DFT results

Mg3CdHfO6 (R3m) was studied in PBEsol, where its V/N equals 13 Å³ per atom.
AsGa<sub>4</sub>N<sub>2</sub>Sb (Pmm2, orthorhombic) was studied in HSE06, where its V/N equals 18 Å³ per atom.
CaFePtSi<sub>2</sub> (I-4m2, tetragonal) was studied in PBEsol, where its V/N equals 16 Å³ per atom.
BInN<sub>2</sub> (P3m1, trigonal) was studied in r2SCAN, where its V/N equals 10 Å³ per atom.